Simulation summary

copper (Cu) (Fm-3m), brittle cleavage along a (111) sheet of S solutes occupying Cu lattice sites, 18.09 S atoms/nm² (1 per primitive in-plane cell), charge-neutral supercell, cleaved between atomic layers 2.06 Å apart by r²SCAN+rVV10 on r²SCAN geometries (remark: the same calculation in r2SCAN missed its lab check) => change in relaxed cleavage energy per sulfur atom (energy of segregation from the crystal to the cleaved surface, negative means embrittlement) -0.79 eV, relative shift of the relaxed separation work from the pure-crystal value -61.3 %